DFT results

Q: What does r2SCAN on r2SCAN+rVV10 geometries give for intact adsorbed SiH3(NMe2) on pristine MgO (100) facet (areal coverage of 0.71 per square nanometer)?
A: The adsorption-induced vacuum level shift ΔE$_{vac}$ (relative to the surface without adsorbate) is 0.21 eV.